Simulation summary

Q: What does HSE06 ΔSCF on r²SCAN+rVV10 geometries give for an F atom (bonded to Cl; F-Cl 1.66 Å) of intact adsorbed ClF3 on (001) facet of monoclinic-phase HfO2, fluorinated to 7.6 bridging F per nm² (coverage 0.95 per nm²) (remark: not checked against measurements; one of several forms of this termination; the surface is metastable, as it has a lower form; at best metastable, as a reacted form is lower; less sure, as electrons probably drifted into a level that the hole pulls down)?
A: The E_B(F 1s) − E_B(F 1s of gaseous ClF3, site bonded to Cl at 1.71 Å) is 0.68 eV.